DFT results

crystal	space group	system	method	result
CsRbPtCl3Br3	R3m	-	PET-MAD-S 1.6 (machine-learned potential)	formation energy from the elements -1.43 eV/atom
ordered In$_{0.5}$Al$_{0.5}$P$_{0.5}$Sb$_{0.5}$	No. 25	lattice fixed to that of InGaPSb	SCAN	calculated lowest direct bandgap 0.494 eV